crystal; space group; theory; rms Fermi velocity [10⁵ m/s]; intraband plasma frequency for a-axis polarisation [eV]; b-axis plasma frequency [eV]; ω_p (E ∥ c) [eV]
L12 AgAu₃; -; r²SCAN; 13.56; 8.53; 8.53; 8.53
PtZn₄; Cmcm; r²SCAN; 9.78; 6.39; 4.81; 7.42
aluminum diboride; I4₁/amd; r²SCAN; 12.08; 8.22; 8.22; 7.06
Y2ScCS2; P63/mmc; r²SCAN; 4.28; 2.53; 2.53; 2.12